Simulation summary

r2SCAN predicts that ordered Ge₀.₅Si₀.₅O₂ (Cmmm) has a theoretical band gap of 4.06 eV.
HSE06 predicts that the (100) surface of GaAl2AsSb2 (I-4m2) (10.6 Å film) has a surface energy γ of 0.63 J m⁻².